Calculated properties

Q: What does DFT-PBEsol give for the band of the antisymmetric Ti-N stretch of N bonded to Mo and three Ti (mixed with the antisymmetric Ti-N stretch of NH bonded to three Ti; Mo-Cl stretch of Cl bonded to Mo; one mode per cell) at the reacting site after the step N-H* + MoO2Cl2 → N-MoO2Cl* + HCl on TiN(111) capped by a complete NH layer at the positions of the next N layer (cell area 0.9 nm²) (remark: an idealized termination; the product may have lower forms)?
A: The ⟨d⟩ of the stretching bonds is 2.108 Å.

Task: estimate the r2SCAN+rVV10 result for the band of the antisymmetric Ir-C stretch of CH bonded to two C and Ir (mixed with the rock of CH2 bonded to two C; the lower in wavenumber of 2 such; one mode per cell) at the reacting site after the step O-H* + Ir(EtCp)(cod) → O-Ir(cod)* + EtCpH (cod = 1,5-cyclooctadiene) on α-cristobalite SiO2(101) with 4.9 single silanols per nm² (1.6 nm² cell) (remark: the product may have lower forms).
Answer: ⟨d⟩ of the stretching bonds 2.075 Å, interatomic force constant along the bond axis, from the Cartesian Hessian 9.5 eV/Å² and band composition (share of the assigned motion) 44 %

Q: What does DFT-PBEsol give for the band of the C-H stretch of CH3 bonded to N (the 3rd highest in wavenumber of 3 such; one mode per cell) at the reacting site after the step N-H* + Hf(NMe2)4 → N-Hf(NMe2)3* + HNMe2 on Si3N4 (amorphous, surface NH2: 4.3 nm⁻², surface NH: 4.3 nm⁻²) (cell area 1.2 nm²) (remark: one small patch, and a learned potential made the glass; the product may have lower forms)?
A: The ⟨d⟩ of the stretching bonds is 1.113 Å.

Q: What does DFT-PBEsol give for the band of the O-C stretch of CH2 bonded to two Mo and O (one mode per cell) at the reacting site after the step OMe* → H2C=O* + H* (earlier: OMe is adsorbed alone) on bare (110)-oriented Mo (cell area 1.1 nm²) (remark: the product may have lower forms)?
A: The ⟨d⟩ of the stretching bonds is 1.426 Å.

Task: estimate the DFT-PBEsol result for the band of the O-H stretch of hydrogen-bonded OH bonded to two Hf (one mode per cell) at the reacting site before the step O-H* + MoO2Cl2 → O-MoO2Cl* + HCl on amorphous HfO2 surface with 6.7 OH groups per nm² (cell area 1.2 nm²) (remark: one small patch, and a learned potential made the glass).
Answer: ⟨d⟩ of the stretching bonds 0.994 Å

Q: What does rev-vdW-DF2 give for the band of the Si-B stretch of BH2 bonded to two Si (one mode per cell) at the reacting site after the step BH3(g) → BH2* + H* (at neighbouring atoms of two dimers in one row (bare Si and bare Si)) on otherwise hydrogen-saturated 2×1 silicon (001) surface (cell area 2.4 nm²) (remark: the product may have lower forms)?
A: The ⟨d⟩ of the stretching bonds is 1.928 Å.

Task: estimate the rev-vdW-DF2 result for the band of the Hf-O stretch of O bonded to Hf and three Zr (mixed with the Zr-O stretch of O bonded to Hf and three Zr; Zr-O stretch of O bonded to Hf and Zr; one mode per cell) at the reacting site before the step O-HfCl3* + H2O → O-HfCl2(OH)* + HCl (earlier: HfCl4 binds at O-H and loses Cl as HCl) on hydroxylated m-ZrO2(-111) (4.5 μ-OH per nm²) (cell area 1.3 nm²).
Answer: ⟨d⟩ of the stretching bonds 2.111 Å

Task: estimate the rev-vdW-DF2 result for the band of the symmetric N-C stretch of CH3 bonded to N (one mode per cell) at the reacting site after the step SiMe3(NMe2) → SiMe3* + NMe2* on bare (111)-oriented Au (cell area 1.2 nm²) (remark: the real surface's full reconstruction is left out; the product may have lower forms).
Answer: ⟨d⟩ of the stretching bonds 1.464 Å

Q: What does rev-vdW-DF2 give for the band of the antisymmetric C-H stretch of CH3 bonded to three Rh (2 modes per cell) at the reacting site after the step InMe3 → InMe2* + Me* on bare (111)-oriented Rh (cell area 1.0 nm²) (remark: the product may have lower forms)?
A: The ⟨d⟩ of the stretching bonds is 1.124 Å.

Q: What does rev-vdW-DF2 give for the band of the symmetric Ru-C stretch of CH bonded to two C and Ru (one mode per cell) at the reacting site after the step RuCp2 → Ru(C5H5)* + C5H5* on bare (111)-oriented Ir (cell area 1.0 nm²) (remark: the product may have lower forms)?
A: The ⟨d⟩ of the stretching bonds is 2.242 Å.

Task: estimate the DFT-PBEsol result for the band of the Ti-Cl stretch of Cl bonded to Ti (mixed with the Ti-O stretch of OH bonded to Ga and Ti; the higher in wavenumber of 2 such; one mode per cell) at the reacting site after the step O-H* + TiCl4 → O-TiCl3* + HCl on amorphous InGaZnO4 with 6.9 OH per nm² (1.2 nm² cell) (remark: one small patch, and a learned potential made the glass; the product may have lower forms).
Answer: ⟨d⟩ of the stretching bonds 2.221 Å

Task: estimate the rev-vdW-DF2 result for the band of the Al-F stretch of F bonded to Al (the higher in wavenumber of 2 such; one mode per cell) on fluorinated α-Al2O3(1-102), with 8.2 terminal F and 8.2 bridging F per nm² (1.2 nm² cell).
Answer: ⟨d⟩ of the stretching bonds 1.639 Å

Task: estimate the r2SCAN+rVV10 result for the band of the symmetric Ta-Cl stretch of Cl bonded to Ru and Ta (mixed with the Ru-Cl stretch of Cl bonded to Ru and Ta; one mode per cell) at the reacting site after the step TaCl5 → TaCl4* + Cl* on bare (0001)-oriented Ru (cell area 1.0 nm²) (remark: the product may have lower forms).
Answer: ⟨d⟩ of the stretching bonds 2.438 Å, interatomic force constant along the bond axis, from the Cartesian Hessian 6.0 eV/Å² and band composition (share of the assigned motion) 79 %

Q: What does rev-vdW-DF2 give for the band of the N-H stretch of weakly hydrogen-bonded NH bonded to three Al (one mode per cell) at the reacting site before the step N-H* + N-Hf(NH2)3* → (N)2Hf(NH2)2* + NH3 (earlier: HfCl4 binds at N-H and loses Cl as HCl, then NH3 replaces the grafted group's Cl with NH2, releasing HCl (three times)) on AlN(10-10), with one NH2 on each top Al and one H on each top N (0.9 nm² cell)?
A: The ⟨d⟩ of the stretching bonds is 1.035 Å.

Task: estimate the r2SCAN+rVV10 result for the band of the Ga-O stretch of O bonded to Ga and Si (mixed with the Si-O stretch of O bonded to Ga and Si; one mode per cell) at the reacting site after the step O-H* + SiMe3(NMe2) → O-SiMe3* + HNMe2 on GaAs(110), with one OH on each top Ga and one H on each top As (1.4 nm² cell) (remark: the product may have lower forms).
Answer: ⟨d⟩ of the stretching bonds 1.809 Å, interatomic force constant along the bond axis, from the Cartesian Hessian 17.0 eV/Å² and band composition (share of the assigned motion) 55 %